[DFT (r2SCAN)] Ni12AlB5 (Immm): width of the hyperbolic region = 0.00 eV, average interband ε₂ between 800 and 2500 nm = 57
[DFT (r2SCAN)] SrAgZn (Imm2): width of the hyperbolic region = 0.00 eV, average interband ε₂ between 800 and 2500 nm = 32
[DFT (r2SCAN)] LaAu4Ga (Cmcm): width of the hyperbolic region = 0.00 eV, average interband ε₂ between 800 and 2500 nm = 48
[DFT (r2SCAN)] Mg5Pd2Ga5 (C2/m): width of the hyperbolic region = 0.00 eV, average interband ε₂ between 800 and 2500 nm = 51